First-principles data

hexagonal GST147 by r²SCAN+rVV10 shifted to the HSE06 gap -> calculated absorption onset energy minus bandgap 0.10 eV, direct absorption edge (α = 10 μm⁻¹) 1.00 eV, absorption coefficient at 589 nm from direct transitions 120 per μm, theoretical maximum power conversion efficiency of a 0.5 μm thick solar cell from direct absorption 14.3 %
orthorhombic cesium potassium platinum oxide CsK2PtO2 [Pnnm, no. 58] by r²SCAN+rVV10 shifted to the HSE06 gap -> calculated absorption onset energy minus bandgap 0.05 eV, direct absorption edge (α = 10 μm⁻¹) 1.85 eV, absorption coefficient at 589 nm from direct transitions 0.00 per μm, theoretical maximum power conversion efficiency of a 0.5 μm thick solar cell from direct absorption 9.6 %
RbNi(SeO4)2 [R-3] by r²SCAN+U shifted to the HSE06 gap -> calculated absorption onset energy minus bandgap 0.09 eV, direct absorption edge (α = 10 μm⁻¹) 2.60 eV, absorption coefficient at 589 nm from direct transitions 0.00 per μm, theoretical maximum power conversion efficiency of a 0.5 μm thick solar cell from direct absorption 13.2 %
triclinic LaMn2O12Sr3Ti2 [P1, no. 1] by r²SCAN+U shifted to the HSE06 gap -> calculated absorption onset energy minus bandgap 0.01 eV, direct absorption edge (α = 10 μm⁻¹) 2.28 eV, absorption coefficient at 589 nm from direct transitions 0.00 per μm, theoretical maximum power conversion efficiency of a 0.5 μm thick solar cell from direct absorption 16.3 %
triclinic lithium tungsten chloride LiWCl6 [P1, no. 1] by r²SCAN+U+rVV10 shifted to the HSE06 gap -> calculated absorption onset energy minus bandgap 0.12 eV, direct absorption edge (α = 10 μm⁻¹) 2.57 eV, absorption coefficient at 589 nm from direct transitions 0.92 per μm, theoretical maximum power conversion efficiency of a 0.5 μm thick solar cell from direct absorption 21.2 %
monoclinic BaGeSe3 [P21/c, no. 14] by r²SCAN+rVV10 shifted to the HSE06 gap -> calculated absorption onset energy minus bandgap 0.22 eV, direct absorption edge (α = 10 μm⁻¹) 2.93 eV, absorption coefficient at 589 nm from direct transitions 0.00 per μm, theoretical maximum power conversion efficiency of a 0.5 μm thick solar cell from direct absorption 8.1 %
triclinic F11Fe10O9 [P1, no. 1] by r²SCAN+U shifted to the HSE06 gap -> calculated absorption onset energy minus bandgap 0.05 eV, direct absorption edge (α = 10 μm⁻¹) 3.39 eV, absorption coefficient at 589 nm from direct transitions 0.067 per μm, theoretical maximum power conversion efficiency of a 0.5 μm thick solar cell from direct absorption 10.0 %
tetragonal Cu2O2PrS2Y [P4mm, no. 99] by r²SCAN shifted to the HSE06 gap (remark: 4f levels left out) -> calculated absorption onset energy minus bandgap 0.06 eV, direct absorption edge (α = 10 μm⁻¹) 3.65 eV, absorption coefficient at 589 nm from direct transitions 0.00 per μm, theoretical maximum power conversion efficiency of a 0.5 μm thick solar cell from direct absorption 7.3 %
trigonal As2Br9Fr3 [P-3m1, no. 164] by r²SCAN+rVV10 shifted to the HSE06 gap -> calculated absorption onset energy minus bandgap 0.05 eV, direct absorption edge (α = 10 μm⁻¹) 2.95 eV, absorption coefficient at 589 nm from direct transitions 0.00 per μm, theoretical maximum power conversion efficiency of a 0.5 μm thick solar cell from direct absorption 9.2 %
tetragonal AtHgTl [P4/nmm, no. 129] by r²SCAN+rVV10 shifted to the HSE06 gap -> calculated absorption onset energy minus bandgap 1.18 eV, direct absorption edge (α = 10 μm⁻¹) 2.15 eV, absorption coefficient at 589 nm from direct transitions 7.9 per μm, theoretical maximum power conversion efficiency of a 0.5 μm thick solar cell from direct absorption 6.1 %
monoclinic rubidium chromium iodide Rb2CrI5 [Cm, no. 8] by r²SCAN+U+rVV10 shifted to the HSE06 gap -> calculated absorption onset energy minus bandgap 0.19 eV, direct absorption edge (α = 10 μm⁻¹) 2.05 eV, absorption coefficient at 589 nm from direct transitions 11 per μm, theoretical maximum power conversion efficiency of a 0.5 μm thick solar cell from direct absorption 25.6 %
monoclinic manganese molybdenum sulfide MnMo2S4 [C2/m, no. 12] by r²SCAN shifted to the HSE06 gap -> calculated absorption onset energy minus bandgap 0.02 eV, direct absorption edge (α = 10 μm⁻¹) 1.28 eV, absorption coefficient at 589 nm from direct transitions 25 per μm, theoretical maximum power conversion efficiency of a 0.5 μm thick solar cell from direct absorption 32.2 %